Computed values

* cubic ordered Ge0.5Si0.5O2 [No. 216]: DFT-PBE calculated VBM–CBM gap 4.14 eV